| formula | case | method | remark | quadrupole coupling C_Q of ¹⁷O [MHz] |
|---|---|---|---|---|
| low-density amorphous structure of InGaZnO4 at 5.24 grams per cubic centimetre | O atom (bonded to 1 In, 1 Ga and 1 Zn; 3.87 Å from the defect) at interstitial H (charge +1; as a hydroxyl; nearest metals Ga at 2.3 Å, Zn at 2.5 Å, In at 2.6 Å, Ga at 2.8 Å and Zn at 3.4 Å) | HSE06 on r2SCAN geometries | such values missed their lab check; a learned potential made the glass; includes a lasting rearrangement of the glass | 5.21 |
| amorphous In-Zn-O with In:Zn = 1:3 | O atom (bonded to 1 In and 3 Zn; 2.22 Å from the defect) at interstitial H (charge +1; as a hydroxyl; nearest metals Zn at 2.3 Å, Zn at 2.4 Å, Zn at 2.5 Å, Zn at 2.6 Å and Zn at 2.7 Å) | HSE06 on r2SCAN geometries | such values missed their lab check; a learned potential made the glass; the sign means little, as η is near 1 | -3.76 |